First-principles data

ZrSbSe (Immm), (100) surface, 9.4 Å film | DFT (PBEsol) | mean NN distance 2.678 Å | separation of the film's two opposite outermost atomic planes 7.896 Å | smallest interatomic separation 2.496 Å
platinum tin phosphide Pt₅SnP (P4/mmm, tetragonal), Pt-site Pd (11-fold site), sublattice concentration 1/20 | r2SCAN meta-GGA | N(E) within ~0.4 eV of EF 0.351 states/eV per atom
CaTaPd6 (P4/mmm), neutral Ta vacancy, 32-atom cell | OFR2 (remark: doubtful) | N(E) within ~0.4 eV of EF 0.712 states/eV per atom
palladium telluride PdTe₅ (P2/m, monoclinic), (100) slab, 5.1 Å thick | r²SCAN+SOC | work function φ 4.87 eV
cesium vanadium bromide Cs₂VBr₆ (Fm-3m, cubic), Br-site Se, sublattice concentration 1/24 | r2SCAN meta-GGA | net magnetic moment of the simulation cell (spin only) 3 μB
YGaO3 (R-3c) | DFT (PBEsol) | volume per atom 10.9 A^3/atom
zirconium indium nitride Zr₂InN (Cmcm, orthorhombic), (001) slab, 4.6 Å thick | DFT (PBEsol) | work function φ 3.47 eV
B₄Ba₅F₂O₁₀ (C2/c, monoclinic) | HSE06 hybrid DFT | calculated widest DOS gap near the Fermi level EF 6.340 eV | calculated highest occupied to lowest unoccupied eigenvalue gap 6.340 eV